Computed values

When a Cr atom occupying a Ni lattice site in Ba$_{3}$NiO$_{4}$ (#167) (1 in every 4 substituted) is calculated with PBEsol (remark: doubtful: two programs disagree under PBEsol), the ΔE$_{sub}$ is -1.38 eV. When a Zn atom occupying a Ga lattice site in Sc$_{10}$Ga$_{3}$As$_{3}$ (#189) (1 in every 6 substituted) is calculated with LDA (remark: doubtful: it includes the strain energy of another functional's geometry), the ΔE$_{sub}$ is 1.15 eV. We ran mBEEF on a Mg atom occupying an Ag lattice site (site 2 of 3) in Pt$_{3}$Ag$_{5}$ (#123) (1 in every 20 substituted) (remark: doubtful: it includes the strain energy of another functional's geometry) and found that its ΔE$_{sub}$ is -1.61 eV. We ran r2SCAN on a Cd atom occupying a Cu lattice site in Cu$_{2}$SnTe$_{3}$ (#8) (1 in every 10 substituted) and found that its ΔE$_{sub}$ is -0.16 eV. We ran MACE-MPA-0 (machine-learned potential) on Cu substituting for Ir in TaIrNiZn (I-4m2) (1 in 8) and found that its ΔE$_{sub}$ is 1.59 eV. When Bi substituting for Ba (10-fold site) in Ba3SiO5 (I4/mcm) (1 in 12) is calculated with r2SCAN, the ΔE$_{sub}$ is 5.67 eV. We ran SevenNet-l3i5 (machine-learned potential) on In substituting for Sn in Ca5Sn2Sb (Fmmm) (1 in 8) and found that its ΔE$_{sub}$ is 0.63 eV. When a S atom occupying an O lattice site (4-fold site) in RbScSe$_{2}$O$_{6}$ (#186) (1 in every 24 substituted) is calculated with SevenNet-l3i5+D3(BJ) (machine-learned potential), the ΔE$_{sub}$ is 2.54 eV. When Mo substituting for Ta in TaNbCo3Cu (Amm2) (1 in 6) is calculated with r2SCAN, the ΔE$_{sub}$ is 0.51 eV. When Lu substituting for Cd in zinc-blende CdS (F-43m) (1 in 16) is calculated with r²SCAN+SOC (remark: doubtful), the ΔE$_{sub}$ is -1.86 eV. When a Zr atom occupying a Ti lattice site in TiRuAl$_{2}$ (#216) (1 in every 16 substituted) is calculated with LDA (remark: doubtful: it includes the strain energy of another functional's geometry), the ΔE$_{sub}$ is 0.34 eV. We ran MS0 on Te substituting for Se in AgSe2NbO7 (Cmcm) (1 in 8) (remark: doubtful: it includes the strain energy of another functional's geometry) and found that its ΔE$_{sub}$ is -0.82 eV. When a P atom occupying a S lattice site (6-fold site) in AgBi$_{2}$S$_{3}$F (#11) (1 in every 12 substituted) is calculated with r²SCAN+D3(BJ)+SOC, the ΔE$_{sub}$ is 1.62 eV. We ran HSE06 on a Si atom occupying a Sb lattice site in CoNi$_{2}$Sb (#123) (1 in every 8 substituted) and found that its ΔE$_{sub}$ is -0.81 eV. When a Pb atom occupying a Cd lattice site (site 2 of 2) in MgCd$_{2}$Te$_{3}$ (#9) (1 in every 12 substituted) is calculated with HSE06, the ΔE$_{sub}$ is 0.98 eV. When a Nb atom occupying a Ti lattice site (next to 3 Se and 3 Te) in Ti$_{2}$Pd$_{3}$Te$_{8}$Se$_{2}$ (#156) (1 in every 6 substituted) is calculated with r²SCAN+SOC (remark: doubtful: it includes the strain energy of another functional's geometry), the ΔE$_{sub}$ is 1.33 eV. We ran PBEsol on an In atom occupying a Sn lattice site (next to 2 Ge and 2 Si) in Sn$_{2}$GeSi$_{9}$ (#1) (1 in every 4 substituted) (remark: doubtful) and found that its ΔE$_{sub}$ is 0.39 eV. When a Ca atom occupying a Sr lattice site in SrBi$_{2}$O$_{4}$ (#12) (1 in every 4 substituted) is calculated with r²SCAN+D3(BJ)-ATM, the ΔE$_{sub}$ is 0.09 eV. We ran PBEsol on an In atom occupying a Si lattice site in TiIrCoSi (#216) (1 in every 8 substituted) (remark: not the ground state) and found that its ΔE$_{sub}$ is 1.25 eV. We ran PBEsol on Mn substituting for Cu in AgCuAl6 (Fm-3m) (1 in 4) (remark: doubtful) and found that its ΔE$_{sub}$ is -0.18 eV. When a Cu atom occupying a Mn lattice site in TiMoMn$_{4}$ (#216) (1 in every 16 substituted) is calculated with HSE06 (remark: doubtful: it includes the strain energy of another functional's geometry), the ΔE$_{sub}$ is -1.26 eV. When a Zn atom occupying a Bi lattice site in LiSn$_{2}$BiSe$_{4}$ (#10) (1 in every 4 substituted) is calculated with HSE06 (remark: doubtful), the ΔE$_{sub}$ is -0.17 eV. When an Au atom occupying a Pt lattice site (9-fold site) in HfPtAl (#190) (1 in every 12 substituted) is calculated with HSE06, the ΔE$_{sub}$ is 1.67 eV. When a P atom occupying a Se lattice site in TiPt$_{2}$S$_{5}$Se (#156) (1 in every 4 substituted) is calculated with PET-OMat-S+D3(BJ) (machine-learned potential), the ΔE$_{sub}$ is 1.42 eV.